Computed values

HSE06 predicts that the (11-20) surface plane of trigonal Y<sub>2</sub>ScN<sub>3</sub> (P-3m1, #164) (10.0 Å thin film) has a surface energy of 2.3 J/m2. PBEsol predicts that the (110) surface plane of tetragonal Mg<sub>3</sub>Ir<sub>2</sub>Ag (P4/mmm, #123) (4.5 Å thin film) has a surface energy of 1.4 J/m2. r2SCAN predicts that the (11-20) surface of ZrTiB4 (P6/mmm) (9.3 Å film) has a surface energy of 3.8 J/m2. WC predicts that the (11-20) surface of KNaCd2Sb2 (P-3m1) (9.6 Å film) (remark: doubtful: it includes the strain energy of another functional's geometry) has a surface energy of 0.3 J/m2. MACE-MPA-0 (machine-learned potential) predicts that the (11-20) surface plane of trigonal HfTi<sub>3</sub>Bi<sub>2</sub>P<sub>2</sub> (P3m1, #156) (5.5 Å thin film) has a surface energy of 1.3 J/m2. r2SCAN gives the (10-10) surface plane of trigonal In<sub>2</sub>Ga<sub>4</sub>As<sub>3</sub>Sb<sub>3</sub> (P31m, #157) (12.7 Å thin film) a surface energy of 0.5 J/m2. EAM (force field) gives the (101) surface plane of tetragonal Ta<sub>5</sub>Pd (P4/mmm, #123) (12.4 Å thin film) a surface energy of 2.2 J/m2. r2SCAN+SOC gives the (100) surface plane of perovskite SrIrO<sub>3</sub> (Pnma, #62) (11.2 Å thin film) (remark: doubtful: it includes the strain energy of another functional's geometry) a surface energy of 1.4 J/m2.